Computed values

| crystal | space group | case | functional | remark | result |
|---|---|---|---|---|---|
| wurtzite-type Al₀.₇₅Sc₀.₂₅N with boron substituted on 8.33% of the cation sites | - | (0001) film, ε_xx = ε_yy = -3%, single SQS cell (Al₃₂Sc₁₂B₄N₄₈) | HSE06 on r²SCAN+rVV10 geometries | this method missed its lab check | computed electronic band gap (counting any defect levels) 3.63 eV |
| Sc-doped polar orthorhombic ZrO₂ (Pca2₁) with Sc on 6.25% of cation sites and charge-compensating vacancies on 1.56% of O sites | - | Zr₃₀Sc₂O₆₃ SQS (one configuration), (001) film strained biaxially by +2%, collective polarization reversal, o-t-o path | r²SCAN | not checked against measurements; the tetragonal structure is no minimum here, so the path may pass by others | energy difference between the reversed and initial states at fixed dopant positions 5.1 meV per formula unit; ferroelectric polarization P_s along c, half of the total reversal 2P_s 39.6 μC/cm² |
| hexagonal La2O3 | P-3m1 | Mn on La's site, in its lowest form at each charge | r²SCAN | the supercell may bias an open shell's anisotropy; not checked against measurements | linear strain dependence of the formation energy under in-plane biaxial tension on (001), defect charge -1, Fermi level pinned at the valence band edge 68 meV/%; strain derivative of the defect formation energy for uniaxial stress along [100] (tensile strain positive), charge state -1, E_F at the VBM, minimum over defect orientations 13 meV/%; max ∂E_form/∂ε for [100] uniaxial stress, tension positive, maximum taken over orientations, charge state q = -1, ε_F = VBM 13 meV/% |
| amorphous TiO₂ with 4.1 OH/nm² | - | reaction [C4H9S]* + Ru(EtCp)2 → EtCp* + [C4H9S]Ru(EtCp) (Ru(EtCp)2 = bis(ethylcyclopentadienyl)ruthenium) at a full inhibitor layer of butanethiol (bound by BuSH + OH* → C4H9S* + H2O; 2.7 per nm²), 1.46 nm² periodic slab, gas held at 10 Pa | transition-state theory on optB88-vdW//r²SCAN+rVV10 | not checked against measurements; from a constrained structure, not a true saddle; one patch of a glass that a learned potential made; the constraint may raise the top; the products lie above the transition state; the separated products may be too high; with estimated vibrations | log₁₀ of the net reaction rate per surface site (s⁻¹) at 150 °C, side reactions ignored -14.8; log₁₀ of the net reaction rate per surface site (s⁻¹) at 250 °C, side reactions ignored -11.2; log₁₀ of the net reaction rate per surface site (s⁻¹) at 350 °C, side reactions ignored -8.9 |
| GaN | - | P on the N site (PN), total magnetic moment 1 μB for q = +1 and 0 μB for q = 0 | DD-r²SCAN + one-dimensional multiphonon theory with HSE06 coupling | from an extrapolated curve; near or past the s-wave limit, so it only shows fast capture; such values missed their lab check badly, and real capture can be far faster | hole capture cross-section σ_p at 300 K via direct multiphonon emission, defect charge q = 0 before capture 1e-13 cm² |
| (101) face of alpha-cristobalite (SiO₂) bearing 4.9 NH₂ groups per square nanometer | - | surface Si atom (bonded to 3 O and N; 1.9 Å below the surface's top heavy atom; one of 4 alike) | HSE06 ΔSCF on r²SCAN+rVV10 geometries | its lab check passed, but had no case like this; one of several forms of this termination; the surface is metastable, as it has a lower form | Si 2p3/2 XPS binding energy on the vacuum scale with single-line experimental calibration 106.84 eV; Si 2p3/2 BE shift from the substrate signal -0.20 eV |
| bare NiSi(010), in the setting Pnma, whose b is the shortest axis | - | Cl atom (bonded to Si of the surface) of reacted MoCl5 (split into Cl4Mo (on Ni and Si) and Cl (on Si)), coverage 0.89 per nm² | PBEsol ΔSCF on r²SCAN+rVV10 geometries | not checked against measurements; the thin slab distorts; the surface is metastable, as it has a lower form; other products may be lower | Cl 2p3/2 BE shift (after adding the work function of the surface without adsorbates, reference: Cl attached to H in HCl vapor) -4.17 eV |
| one K atom on substrate-free monolayer 1H-WS₂ with an isolated O_S point defect in the top S sublayer | - | adsorption site on approach from below | r²SCAN+rVV10 | - | Bader charge on the K atom 0.91 e; distance of closest approach between K and S atoms 3.09 Å |
| a single Mg adatom on bare tetragonal W2N(001), of the β-Mo2N type | - | - | rev-vdW-DF2 | the same calculation in r2SCAN+rVV10 missed its lab check on metal adatoms; the surface is metastable, as it has a lower form | adatom binding energy relative to the free atom (negative = bound) -1.822 eV |
| ferroelectric o-phase (Pca21) Hf₀.₅Zr₀.₅O₂ (111) layer between two grounded Ru (0001) contacts | - | 6 cation planes thick, ordered alloy, hcp Ru strained to fit the film, abrupt single-domain model, polarization counted from cubic fluorite, with 1/2 O added and 1/2 H added for each outermost cation at its top interface, polarized toward the top interface | r²SCAN+rVV10 | not checked against measurements; the film became distorted at an interface | ratio of the out-of-plane polarization in the middle of the film to that of the bulk 135 % |
| reaction CH2C* → CH2* + C* on Si-terminated ZrSi2(021) (axes c < a < b) | - | - | harmonic transition-state theory on optB88-vdW//rev-vdW-DF2 | the same calculation in rev-vdW-DF2 missed its lab check on barriers | log10(k_f/s⁻¹) at 200 °C -1.8; log10(k_f/s⁻¹) at 300 °C 0.8; log10(k_f/s⁻¹) at 400 °C 2.6; log₁₀(k_−1/s⁻¹), reverse step, per site with θ = 1 for each reacting adsorbate, T = 300 °C -3.1 |
| La dopant on the Hf site at the 180° (100) domain wall in orthorhombic Pca2_1 HfO₂ | - | tetragonal mode in phase across the wall, in-register polar layers, -1 charge state, defect position (0, 0, 0) in nonpolar parent cell units, one defect every 51 Å² of wall, non-crossing wall motion (O within its cation tetrahedron) | LDA on r²SCAN+rVV10 geometries | not checked against measurements; depends on the cell's width | domain-wall motion barrier without the defect, for the same wall area 0.316 eV |
| unsupported 6-cation-layer (010) slab cleaved from ferroelectric o-Hf₀.₅Zr₀.₅O₂ (Pca21) | - | 2 HF adsorbed for every 27 Å² of each face, alternately stacked Hf and Zr planes, polar direction parallel to c | HSE06 on r²SCAN+rVV10 geometries | not checked against measurements | surface energy (mean of both faces, relative to the crystal and free HF at 0 K) -0.84 J/m²; ΔE vs. bulk m-phase (P21/c) and free HF at 0 K -165.2 meV per cation; bulk energy of the parent phase with respect to monoclinic P21/c bulk 66.5 meV per cation; energy of adsorption on the initially bare film, per HF (negative when energetically favoured) -2.211 eV |
| reaction [FeCl₃(H₂O)₃] + Cl⁻ ⇌ [FeCl₄]⁻ + 3 H₂O in aqueous solution | - | - | ωB97M-V/SMD//B3LYP-D4 with no outer waters | this method missed its lab check; the method's mean absolute error on like measurements is 8.1 log units | log10 of the stability constant at 25 °C 11.0; standard reaction Gibbs energy at 25 °C -63.0 kJ/mol |
| monolayer MoSe2 | - | etch step Cl2(g) → Cl (held as an anion, near the surface but with no covalent bond to it) + Cl (on 1 Se) (Cl2 breaking its Cl-Cl bond), cell area 1.51 nm² | rev-vdW-DF2//r²SCAN+rVV10 | not checked against measurements | reactant adsorption energy before reaction (negative means binding) -0.31 eV; reaction energy from the separated reactants to the product 0.40 eV |
| clean cobalt (0001) surface | - | reaction Ru(dmbd)(CO)3 → Ru(dmbd)(CO)2* + CO* (Ru(dmbd)(CO)3 = tricarbonyl(2,3-dimethylbutadiene)ruthenium), supercell area of 0.84 nm² | RPBE//r²SCAN+rVV10 | not checked against measurements | annealed-surface reaction energy, separated reactants to adsorbed products -0.67 eV |
| aqueous cleavage of the Si-As bond of SiH2(OH)-AsH2 (a cluster model of arsenic-doped silicon) by water | - | 3 additional explicit water molecules, pure water, direct pathway without an adduct | r²SCAN-D4/SMD//B3LYP-D4 | this method missed its lab check; in ωB97M-V/SMD it lies below a neighboring minimum, so is no barrier from that side | free energy of the hydrogen-transfer transition state TS2 with respect to the isolated reactants at 25 °C 33.3 kJ/mol |
| hexagonal Pd₅Sr | #191 | (112̄0) single crystal, in-plane transport perpendicular to [0001], fully diffuse surface scattering (p = 0) | r²SCAN + a Boltzmann size-effect model | not checked against measurements; its bulk resistivity comes from a calculation that missed its lab check | 295 K resistivity of a 5 nm-thick film 35.1 uOhm cm; 295 K resistivity of a 10 nm-thick film 28.6 uOhm cm; 295 K resistivity of a 20 nm-thick film 25.3 uOhm cm |
| gas-phase reaction Hf(tBu)4 → HfH(tBu)3 + Me2C=CH2 | - | - | PBE0-D3(BJ) | not checked against measurements | Δ‡H at 298 K (one step) 155.4 kJ/mol; single-step entropy of activation, ΔS‡, at 298 K and 1 bar -6 J/(mol K) |
| a-Si₃N₄ surface bearing 4.3 NH₂ groups and 4.3 NH groups per nm² | - | full inhibitor layer of CF3C2H4SH (bound by CF3C2H4SH + NH2* → C3H4SF3* + NH3), surface cell area 1.16 nm², 3.4 molecules nm⁻² | HSE06-D3(BJ)//r²SCAN+rVV10 | r2SCAN+rVV10 missed its lab check on layers' densities and losses; one patch of a glass that a learned potential made; the slab has a lower form; this layer may not form | average ΔE of reaction per molecule -0.38 eV; reaction energy for reinstating the most weakly bound molecule in the layer -0.26 eV |
| reaction CH3C(CH2)CHC(CH3)CH2O* → dmpd* + O* on Ru(0001) | - | dmpd: 2,4-dimethylpentadienyl | r²SCAN+rVV10//rev-vdW-DF2 | the same calculation in rev-vdW-DF2 missed its lab check | transition-state energy relative to the adsorbed reactant 0.83 eV |
| first transition state in the aqueous cleavage of the Si-O bond of Si(CH3)(OH)2-OSiH3 (a cluster model of a low-k organosilicate) by NH2OH (by its O) | - | 3 further explicit waters, etchant at 1 mol/L, associative path; at this point: Si-O forms | ωB97M-V/SMD//B3LYP-D4 | - | Si(central)–O(leaving) Wiberg index 0.62; IAO partial charge of the central Si 1.79 e; IAO charge on the leaving O -1.03 e; Si-O WBO (bond being formed) 0.23 |
| the aqueous cleavage of the Y-O bond of Y(OH)2(H2O)-OSi(OH)3 (a cluster model of a silicate of Y) by F⁻ | - | 3 further explicit waters, etchant at 1 mol/L, an alternative to the lowest path found, a path on which the metal first binds the new group | ωB97M-V/SMD//B3LYP-D4 | this method missed its lab check; the metal has fewer neighbors than in many solids, so may react far more easily than its film; the metal may hold too few waters; ωB97M-V's barriers on metals are below measured ones; forms with a further bridge, which can be much lower, were left out | free energy of activation ΔG_act (25 °C, max. rise from reactants or any prior minimum) 44.3 kJ/mol |
| InAs (F-43m) with Si replacing 3.7% of the In atoms (6.6×10²⁰ cm⁻³) | - | neutral dopants in a periodic supercell, lattice constants fixed at the undoped r2SCAN+rVV10 values, without SOC | r²SCAN | the same calculation in HSE06 missed its lab check | computed Δ(E_C − E_V) on doping for the host-like band edges -0.109 eV |
| non-crystalline In–Ga–Zn oxide with [In]:[Ga]:[Zn] = 3:1:2 | - | O atom (bonded to 2 In and 1 Ga at 1.87 to 2.12 Å), defect-free, melt-quenched sample 6 | r²SCAN | such values missed their lab check; a learned potential made the glass | ¹⁷O quadrupolar coupling constant C_Q 4.63 MHz; asymmetry η_Q of the quadrupole coupling tensor 0.21 |
| non-crystalline In–Ga–Zn oxide with [In]:[Ga]:[Zn] = 2:1:1 | - | O atom (bonded to 1 In, 1 Ga and 1 Zn; 3.43 Å from the defect) at interstitial H (charge -1; as H on metal; nearest metals In at 1.7 Å, In at 2.1 Å, Zn at 2.5 Å, In at 3.2 Å and In at 3.4 Å) | LAK on r²SCAN geometries | such values missed their lab check; a learned potential made the glass; usually not the lowest form at this charge; includes a lasting rearrangement of the glass; the sign means little, as η is near 1 | ¹⁷O quadrupolar coupling constant C_Q 3.67 MHz |
| TiCl₄ on the Si-terminated (021) facet of TiSi₂ in the C49 structure (axis convention a < c < b) | - | - | rev-vdW-DF2 | this method missed its lab check on binding energies | adsorption free energy in the harmonic approximation at 200 °C and 10 Pa 0.74 eV; adsorption free energy in the harmonic approximation at 300 °C and 10 Pa 0.97 eV; adsorption free energy in the harmonic approximation at 400 °C and 10 Pa 1.19 eV |
| gas-phase reaction Pt(tfac)2 → Pt(tfac) + tfac | - | tfac: trifluoroacetylacetonato | PBE0-D3(BJ) | - | d_reactant(Pt-O), leaving ligand 1.974 Å; total Wiberg-Mayer bond index to the leaving ligand 0.88; q_Bader(leaving ligand) in the reactant -0.52 e; electronic dissociation energy to unrelaxed fragments 546 kJ/mol |
| face-centred cubic rhodium (111) surface carrying one nitrogen adatom per surface cell | - | simulation cell covering 100 Å² of surface | LAK + Boltzmann transport | the same calculation in r2SCAN missed its lab check | surface diffuseness 1 − p (0 = fully specular) 0.818; slope of film resistivity versus inverse thickness per surface, thick-film limit 4.23 μΩ cm nm; diffuse surface scattering cross section per defect 16.3 Å²; increase in ρt over the clean surface, normalized to 1 defect per nm² 0.85 μΩ cm nm |
| (0001) surface of fluorinated α-Al₂O₃, 15.3 F atoms/nm² | - | ligand transfer F* + SiHCl(CH3)2 → Cl* + SiHF(CH3)2, which hands Cl to a top Al atom (originally bonded to 3 O and 3 F), cell area 1.37 nm² | transition-state theory on ωB97M-V//r²SCAN+rVV10 | r2SCAN+rVV10 missed its lab check on barriers; a surface atom is also pulled from its site | log10 of the kinetic constant in s⁻¹ for the adsorbed molecule passing over the barrier at 150 °C -19.4; log10 of the kinetic constant in s⁻¹ for the adsorbed molecule passing over the barrier at 250 °C -13.3; log10 of the kinetic constant in s⁻¹ for the adsorbed molecule passing over the barrier at 350 °C -9.1 |
| 1T-TiS₂ monolayer, free-standing, with one top-side S point vacancy and one Ti atom | - | - | r²SCAN+rVV10 | this method missed its lab check | relative energy of the permeation transition state (reference: isolated atom) -3.52 eV; ΔE_TS for passing through the sheet (ref. bulk Ti) 1.36 eV; transition-state energy of through-layer migration, adatom on the pristine layer as reference 1.93 eV |
| separation of gas-phase Ru(N₂) into neutral Ru and N₂ fragments | - | - | B2GP-PLYP-D3(BJ)//ωB97X-D3(BJ) | not checked against measurements; an atom's spin-orbit lowering may be too small | dissociation energy at 0 K 0.72 eV |